Computed values

Q: What does ωB97X-D3(BJ) give for gaseous Rh(MeCp)(cod)⁻ (doublet, anion of: (1,5-cyclooctadiene)(methylcyclopentadienyl)rhodium) (remark: the ion is at best metastable)?
A: The distance from the Rh centre to the nearest ligand C atom is 2.117 Å, the maximum centre-to-ligand Rh–C distance is 2.683 Å and the MeCp-Rh-cod angle is 179 degrees.

Task: estimate the PBEsol on r2SCAN geometries result for Se on Cu's site at the coherent twin boundary on (111) in Cu (space group Fm-3m) (remark: not checked against measurements).
Answer: segregation energy at the site closest to the fault plane (negative = bound) -0.077 eV

Q: What does transition-state theory on ωB97M-V//r2SCAN+rVV10 give for bis(cyclopentadienyl)dimethylhafnium adsorbed on a full inhibitor layer of trimethoxy(propyl)silane (bound by Si(nPr)(OMe)3 + H* → SiC5H13O2* + CH4O; 2.8 per nm²), less one molecule per cell, on amorphous SiO2 with 4.1 OH/nm² (1.45 nm² surface unit cell) (remark: not checked against measurements; one patch of a glass that a learned potential made; the slab has a lower form; with estimated vibrations)?
A: The Arrhenius Ea for molecular desorption at 250 °C is 0.78 eV, the log10 of the rate coefficient for molecular desorption in s⁻¹ at 150 °C is 8.5, the log10 of the rate coefficient for molecular desorption in s⁻¹ at 250 °C is 10.3 and the log10 of the rate coefficient for molecular desorption in s⁻¹ at 350 °C is 11.5.

Q: What does B2GP-PLYP-D3(BJ)//ωB97X-D3(BJ) give for gaseous TiF4(C2H4) (name: (ethylene)tetrafluorotitanium) (remark: not checked against measurements)?
A: The vertical IP is 11.21 eV, the adiabatic ionization energy (cation is a weakly bound complex of fragments) is 10.08 eV, the EA_v is 0.54 eV, the AEA (anion consists of loosely bound fragments) is 1.63 eV and the anion vertical detachment energy (anion consists of loosely bound fragments) is 2.72 eV.